Calculated properties

MACE-MPA-0 (machine-learned potential) run on Ir2ZnGe [Fm-3m] finished: average volume per atom = 14.0 Å³ per atom
DFT (PBEsol) run on BaHfSb2O8 [P-3m1, no. 164] finished: theoretical E_gap = 2.37 eV
r2SCAN meta-GGA run on ZnCdSn2O6 [R3] finished: harmonic average of the effective mass of holes over crystal directions = 2.117 mₑ, highest zone-center phonon frequency of the computed cell = 707.1 1/cm, enthalpy of mixing ΔH_mix from the R3c end members ZnSnO3 and CdSnO3 = 15.35 meV per atom
RPA@r2SCAN run on GeSiC [P-3m1, no. 164] (remark: doubtful: it includes the strain energy of another functional's geometry) finished: formation energy per atom = 0.50 eV atom⁻¹
r2SCAN meta-GGA run on ZnLi2SiS4 [Pmn2_1, no. 31] finished: low-frequency dielectric constant = 7.0
PET-OMat-S (machine-learned potential) run on Zn4GaAl [Pmmm, no. 47] finished: incompressibility = 61 GPa
DFT (PBEsol) run on LiNbO2 [P63/mmc], +1% uniaxial strain along [11-20] finished: lowest optical phonon frequency at Γ (imaginary shown as negative) = 68.45 1/cm, average κL at 300 K = 20.02 W/m·K, phonon thermal conductivity κph in the plane normal to c at 300 K = 27.73 W/m·K, lattice thermal conductivity in the c direction at 300 K = 4.602 W/m·K, average κL at 300 K (isotopically pure) = 20.35 W/m·K
BEEF-vdW run on Rh3Ga2Al [P4/mmm, no. 123], at the lattice parameters of Co3Ga2Al (remark: without LO-TO splitting) finished: highest Γ-point phonon frequency = 431 1/cm
LC-ωPBE run on Sn6STe5 [P-3m1, no. 164], at a pressure of 2 GPa finished: theoretical E_gap = 3.32 eV
r2SCAN+D3(BJ)-ATM run on TeSe3O [P1, no. 1], (010) biaxial strain, ε = -2% finished: theoretical min. direct gap = 1.721 eV
PBEsol0 run on Al3As2Sb [P3m1, no. 156] finished: theoretical E_gap = 1.99 eV
DFT-LDA run on InGaBP3 [P3m1, no. 156], -3% uniaxial deformation along [0001] finished: theoretical min. direct gap = 0.199 eV
EV93 run on Cu2ZnCl4 [I-42m, no. 121] finished: theoretical min. direct gap = 1.882 eV
r2SCAN meta-GGA run on FeNi5Te6 [R-3, no. 148] (remark: doubtful) finished: net spin moment = 0.19 μB per atom
r2SCAN+D3(BJ) run on TaNTe [R-3m, no. 166] finished: D(E) averaged from about 0.2 eV below to about 0.2 eV above EF = 0.278 states/eV per atom
WC run on chalcostibite CuSbS2 [Pnma] finished: theoretical E_gap = 0.73 eV [measured: band gap = 1.5 eV]